Simulation summary

MgZrZn2 (P4/mmm), (110) surface, 8.7 Å film by DFT-LDA → work function Φ 3.47 eV
hexagonal NbHfCS (P-6m2) by HSE06 hybrid DFT → near-Fermi-level density of states (DOS, window half-width ≈ 0.2 eV) 0.273 states/eV per atom
monoclinic Cd2Cs2SPo2(010) (C2/m), 4.7-Å-thick slab by r²SCAN+rVV10 → calculated lowest direct bandgap 2.154 eV
tetragonal CdNi6Mn (P4/mmm) by r2SCAN meta-GGA → cell parameter a 5.170 angstrom, cell parameter along the c axis 3.565 angstrom, mass density 9.053 g/cc, average nearest-neighbour interatomic distance 2.513 angstrom, mean interatomic distance between cadmium and its 12 nearest neighbouring atoms 2.600 angstrom
monoclinic InRh4Ti2Hf (C2/m) by DFT (PBEsol) → near-Fermi-level density of states (DOS, window half-width ≈ 0.4 eV) 0.834 states/eV per atom
Ta3MoGa2C2 (P3m1), (11-20) surface, 7.7 Å film by PET-MAD-S 1.6 (machine-learned potential) → specific surface energy 2.66 J/m²
Ca2IrNi4Sb3 (C222), Ge substituting for Sb (4-fold site), 1 in 9 by DFT (PBEsol) → energy of substitution -0.03 eV
rhombohedral GaMg3(10-11) (R-3m), 10.4-Å-thick slab by HSE06 hybrid DFT (remark: doubtful: the cells may differ in a second way, such as a distortion that only some of them made, so their differences needn't come from the stated change) → near-Fermi-level density of states (DOS, window half-width ≈ 0.2 eV) 0.258 states/eV per atom
tetragonal AuAgRh2Ba4N2 (I4/mmm) by optB88-vdW → Θ_D (elastic) 232.3 K
orthorhombic Ga6InAs7 (Imm2), Ge_Ga defect (site 2 of 3), on 1 of 12 sublattice sites by PET-OMat-S (machine-learned potential) → energy of substitution 0.96 eV
ordered Zr0.75Ti0.25Te2, Bi_Te defect (next to 1 Ti and 2 Zr) in a sheet, on 1 of 24 sublattice sites by HSE06 hybrid DFT → calculated E_gap (HOMO-LUMO) 0.000 eV
tetragonal InPd6Cr (P4/mmm), In_Cr^{×} defect, 32-atom host supercell by DFT-LDA → near-Fermi-level density of states (DOS, window half-width ≈ 0.4 eV) 0.882 states/eV per atom, spin polarisation near the Fermi level 10.54 %, net spin magnetization integrated over the cell 2.898 μ_B, largest single-site spin moment (m_max) 2.885 μ_B
rhombohedral LuFrSe2(11-20) (R-3m), 8.2-Å-thick slab by r²SCAN+rVV10 → calculated lowest direct bandgap 2.408 eV
tetragonal Au5Y4La (P4/mmm) by PET-OMat-S (machine-learned potential) (remark: without LO-TO splitting) → highest phonon wavenumber at q = 0 (without LO–TO splitting) 158 1/cm
orthorhombic InKS(001) (Cmcm), 15.0-Å-thick slab by HSE06 hybrid DFT → calculated E_g 1.04 eV
Sc2LiAlGa (Pmc21) by HSE06 hybrid DFT → volume 19.8 Å³/atom